Simulation summary

SnGe (P-6m2), neutral Sn vacancy (site 3 of 3), 36-atom cell
functional: r2SCAN
theoretical ε(lowest unoccupied) − ε(highest occupied): 0.000 eV

Ni6SnSe2 (Cm), Ga substituting for Sn, 1 in 4
functional: PET-OMat-S (machine-learned potential)
energy of substitution: -0.44 eV

Ag2Te3 (010) surface (No. 71), 8.7 Å thick film
functional: HISS
theoretical E_g: 0.00 eV

wurtzite-derived Mg2SbN3 (110) surface, 15.4 Å thick film
functional: PBEsol+D3(BJ)
theoretical minimum direct band gap: 1.379 eV

Ir2PdZn4 (No. 139)
functional: PBEsol
near-Fermi-level density of states (DOS, window half-width ≈ 0.4 eV): 0.260 states/eV per atom

CrB-type NbB (No. 63), sulfur on the boron site, 1 out of 14
functional: PBEsol
near-Fermi-level density of states (DOS, window half-width ≈ 0.4 eV): 0.318 states/eV per atom

TaRu5Al4 (P-1), neutral Al-on-Ru antisite (next to 6 Al, 6 Ru and 2 Ta), 30-atom cell
functional: rev-vdW-DF2
near-Fermi-level density of states (DOS, window half-width ≈ 0.4 eV): 0.419 states/eV per atom

Al3PAsSb (No. 21), neutral phosphorus on the arsenic site, cell size N_atoms = 72
functional: HSE06
theoretical widest gap in the density of states around E_F: 1.602 eV
theoretical ε(lowest unoccupied) − ε(highest occupied): 1.602 eV

Al6As5Sb (No. 146), neutral antimony on the arsenic site (site 2 of 3), 48-atom supercell, elemental reference states
functional: HSE06
defect formation enthalpy ΔH_f: 0.80 eV

Sn3GeSSe7 (P3m1)
functional: r²SCAN+rVV10
theoretical widest gap in the density of states around E_F: 0.422 eV
theoretical ε(lowest unoccupied) − ε(highest occupied): 0.422 eV

WO2F2, nanosheet
functional: rVV10+SOC
electron work function: 9.15 eV

TiWN2 (P3m1), neutral Ti-on-W antisite (site 1 of 2), 32-atom cell
functional: PBEsol
near-Fermi-level density of states (DOS, window half-width ≈ 0.4 eV): 0.545 states/eV per atom

TiNbSn4 (No. 140), hafnium on the niobium site, 1 out of 4
functional: r2SCAN
lattice parameter a: 6.908 angstrom
lattice parameter c: 11.51 angstrom
average nearest-neighbor distance at the 10-coordinate dopant site: 2.984 angstrom
lattice volume change on a per-atom basis: 1.015 %

CaNi2In2 (No. 139), neutral calcium on the nickel site, 25-atom supercell, elemental reference states
functional: PET-OMat-S (machine-learned potential)
remark: doubtful: the cell, or its vacuum, may be too small for this result
defect formation enthalpy ΔH_f: 0.97 eV

LaF3 (P63/m), Zr substituting for La, 1 in 12
functional: HSE06
theoretical widest gap in the density of states around E_F: 7.252 eV
theoretical ε(lowest unoccupied) − ε(highest occupied): 1.934 eV
total magnetic moment per cell: 1 μB
maximum atom-resolved spin moment: 0.649 μB
expt.: undoped LaF3 (P-3c1): band gap 10.0 eV (approximate)

Ti2TaBi (110) surface (No. 123), 7.4 Å thick film
functional: HISS
electron work function: 4.34 eV

WMo4S4Se6 (No. 8)
functional: LDA
theoretical minimum direct band gap: 1.352 eV

TiAgAl2 (110) surface (No. 99), 8.4 Å thick film
functional: MS-B86bl
remark: doubtful: it includes the strain energy of another functional's geometry
specific surface energy: 1.27 J m-2

La2ZnPtO6 (No. 12), aluminum on the zinc site, 1 out of 4
functional: PBEsol
remark: doubtful: the moment doesn't fit the electron count, so bands are partly filled on this k-mesh
total magnetic moment per cell: 0.774 μB
maximum atom-resolved spin moment: 0.196 μB

In4N3As (No. 25), germanium on the indium site (next to 2 N), 1 out of 16
functional: r²SCAN+SOC
near-Fermi-level density of states (DOS, window half-width ≈ 0.4 eV): 0.077 states/eV per atom

WMoS2Se2, As substituting for S (next to 2 Mo and 1 W) in a sheet, 1 in 12
functional: vdW-DF-cx
remark: doubtful
electron work function: 5.41 eV

HfTi2Ge2 (P4/mbm)
functional: HSE06
theoretical E_g: 0.00 eV

Y5PdTe4, (110) film, about 13 Å thick (on the ordered crystal's own axes)
functional: HSE06
electron work function: 3.31 eV

Rh2Ni (10-10) surface (No. 164), 6.8 Å thick film
functional: PBEsol
average nearest-neighbor distance: 2.488 angstrom
geometric slab thickness excluding atomic radii: 5.832 angstrom
minimum nearest-neighbour distance: 2.351 angstrom

ZrCuSi (001) surface (No. 62), 14.4 Å thick film
functional: HSE06
remark: doubtful: it includes the strain energy of another functional's geometry
specific surface energy: 2.41 J m-2

SrMgIn3 (No. 119)
functional: SCAN+rVV10
near-Fermi-level density of states (DOS, window half-width ≈ 0.2 eV): 0.253 states/eV per atom

K3CoN6O12 (No. 202), neutral interstitial hydrogen, 44-atom supercell, elemental reference states
functional: r2SCAN
defect formation enthalpy ΔH_f: 0.59 eV

VNb2TaC4 (R-3m), B substituting for C (next to 3 Nb and 3 Ta), 1 in 16
functional: MACE-MPA-0 (machine-learned potential)
energy of substitution: -0.10 eV

CuZn2Al (100) surface (No. 59), 4.3 Å thick film
functional: LDA
electron work function: 4.34 eV

Mn2Ge (P63/mmc), (10-10) surface, 14.2 Å film
functional: HISS
remark: doubtful: it includes the strain energy of another functional's geometry
specific surface energy: 0.21 J m-2

Sr2MnZnO2S2 (No. 8)
functional: PBEsol
theoretical widest gap in the density of states around E_F: 1.204 eV
theoretical ε(lowest unoccupied) − ε(highest occupied): 1.204 eV

TaTiMoPt (I4/mmm)
functional: EAM (force field)
aggregate shear-wave velocity V_S: 2.177 km s⁻¹
Debye temperature (elastic): 284.9 K